Formula, Space group, System, Functional, Remark, Result
Na2Be(CO3)2, No. 15, -, r2SCAN+rVV10, -, density 2.45 g/cm³; cohesive energy 5.51 eV/atom
CaFeO(PO4), No. 15, -, HSE, -, largest atomic moment 3.85 μB; magnetisation 0.00 T; lead of parallel spins over the best other order -149 meV per magnetic atom
MgZn2AlN3, P2/m, "(001) surface, against: water", r²SCAN, -, semilocal ionisation energy 3.59 eV; semilocal electron affinity 2.62 eV
Cu4NbS4Cl, I-4, -, r²SCAN, -, electronic permittivity by r2SCAN 8.01
Lu3Co4Al5, Pm, -, r²SCAN, -, volume 15.8 Å³ per atom
La2SbO2, No. 139, -, GGA-PBE, -, formation energy -2.70 eV per atom
LaIr4B4, P42/nmc, -, GGA-PBE, -, magnetic moment 0.00 μB per atom
Y6NiAl2, No. 71, -, r²SCAN, -, magnetic moment 0.04 μB per atom
BaPtSbH, No. 156, -, GGA-PBEsol, -, volume 22.1 Å³ per atom
KAuP, P63/mmc, -, r²SCAN, -, volume 25.3 Å³ per atom
Mn5ZrSi8O24, P2, -, r2SCAN+U+rVV10, the magnetic order is undecided, largest atomic moment 4.27 μB; magnetisation 0.62 T; lead of parallel spins over the best other order 0.0 meV per magnetic atom
HgFe2TaO6, P-1, -, r2SCAN+U, -, magnetic moment 0.00 μB per atom